DFT results

ordered Zr0.25Ti0.75Te2, I at the Te position (I_Te) (next to 3 Ti) in a sheet, substitution level 1/24 by DFT-r2SCAN (remark: doubtful) → net μ_spin per cell 0.500 Bohr magnetons, maximum spin magnetic moment on a single atom 0.087 Bohr magnetons
Mo4VTa5 (101) surface in No. 123, 9.4-Å-thick slab by BEEF-vdW → near-Fermi-level density of states (DOS, window half-width ≈ 0.2 eV) 1.035 states/eV per atom